DFT results

We ran r2SCAN on a hydrogen–vacancy defect pair (Hᵢ–V(O)) in bixbyite In₂O₃ (defect charge +1, C1 point symmetry) (remark: the H fills the vacancy) and found that its bond length H-In (the shortest at the defect) is 2.054 Å and its net spin moment is 0 μB.